First-principles data

rhombohedral Ac$_2$SnAt$_2$ [R$\bar{3}$m]; r²SCAN shifted to the HSE06 gap + spin-orbit coupling; RI (long-wavelength limit): 3.38; electronic part of the relative permittivity (ε$_{el}$): 11.4; real refractive index (589 nm): 2.77; optical birefringence (λ → ∞): 0.715; Δn at 589 nm: 0.844; optical absorption edge at 1 μm⁻¹ (direct transitions only): 0.72 eV
monoclinic OsO(PO$_4$) [C2/c]; r²SCAN shifted to the HSE06 gap; RI (long-wavelength limit): 2.65; electronic part of the relative permittivity (ε$_{el}$): 7.02; real refractive index (589 nm): 3.77; optical birefringence (λ → ∞): 1.343; Δn at 589 nm: 3.089; optical absorption edge at 1 μm⁻¹ (direct transitions only): 1.98 eV
Cs2K2CdAs2 [R-3m]; r²SCAN+rVV10 shifted to the HSE06 gap; RI (long-wavelength limit): 2.35; electronic part of the relative permittivity (ε$_{el}$): 5.51; real refractive index (589 nm): 3.06; optical birefringence (λ → ∞): 0.549; Δn at 589 nm: 1.054; optical absorption edge at 1 μm⁻¹ (direct transitions only): 2.06 eV
trigonal FeTiRuO$_6$ [P$\bar{3}$1c]; r²SCAN+U shifted to the HSE06 gap; RI (long-wavelength limit): 2.77; electronic part of the relative permittivity (ε$_{el}$): 7.69; real refractive index (589 nm): 3.17; optical birefringence (λ → ∞): 0.155; Δn at 589 nm: 0.141; optical absorption edge at 1 μm⁻¹ (direct transitions only): 2.46 eV
LuAsO4 [I41/amd]; r²SCAN shifted to the HSE06 gap; RI (long-wavelength limit): 1.82; electronic part of the relative permittivity (ε$_{el}$): 3.32; real refractive index (589 nm): 1.84; optical birefringence (λ → ∞): 0.094; Δn at 589 nm: 0.097; V$_d$: 58
monoclinic CsHgAsS$_3$ [P2$_1$/c]; r²SCAN+rVV10 shifted to the HSE06 gap; RI (long-wavelength limit): 2.31; electronic part of the relative permittivity (ε$_{el}$): 5.33; real refractive index (589 nm): 2.46; optical birefringence (λ → ∞): 0.193; Δn at 589 nm: 0.260; V$_d$: 9.7
Ca2CrRuO6 [P21/c, No. 14]; r²SCAN+U shifted to the HSE06 gap; RI (long-wavelength limit): 2.61; electronic part of the relative permittivity (ε$_{el}$): 6.79; real refractive index (589 nm): 3.35; optical birefringence (λ → ∞): 0.031; Δn at 589 nm: 0.056; optical absorption edge at 1 μm⁻¹ (direct transitions only): 2.07 eV
olivine FePO$_4$ [Pnma]; r²SCAN+U shifted to the HSE06 gap; RI (long-wavelength limit): 1.85; electronic part of the relative permittivity (ε$_{el}$): 3.43; real refractive index (589 nm): 1.91; optical birefringence (λ → ∞): 0.060; Δn at 589 nm: 0.069; V$_d$: 19 [experimental value: refractive index = 1.86 (heterosite, at 589 nm, least principal value, natural mineral, may contain Mn)]
triclinic AgCuNp$_2$O$_8$ [P$\bar{1}$]; r²SCAN shifted to the HSE06 gap; RI (long-wavelength limit): 2.61; electronic part of the relative permittivity (ε$_{el}$): 6.81; optical birefringence (λ → ∞): 0.273; Δn at 589 nm: 1.484; optical absorption edge at 1 μm⁻¹ (direct transitions only): 1.98 eV; calculated absorption edge offset above E$_g$: 0.12 eV
CaLaPuO6 [P-31c]; r²SCAN shifted to the HSE06 gap; RI (long-wavelength limit): 2.15; electronic part of the relative permittivity (ε$_{el}$): 4.62; real refractive index (589 nm): 2.26; optical birefringence (λ → ∞): 0.083; Δn at 589 nm: 0.090; V$_d$: 13
monoclinic TlSr$_2$AcS$_4$ [P2/m]; r²SCAN+rVV10 shifted to the HSE06 gap; RI (long-wavelength limit): 2.31; electronic part of the relative permittivity (ε$_{el}$): 5.35; real refractive index (589 nm): 2.44; optical birefringence (λ → ∞): 0.028; Δn at 589 nm: 0.031; optical absorption edge at 1 μm⁻¹ (direct transitions only): 3.18 eV
orthorhombic TlEuI$_3$ [Cmcm]; r²SCAN+rVV10 shifted to the HSE06 gap; RI (long-wavelength limit): 2.02; electronic part of the relative permittivity (ε$_{el}$): 4.09; real refractive index (589 nm): 2.09; optical birefringence (λ → ∞): 0.052; Δn at 589 nm: 0.068; V$_d$: 18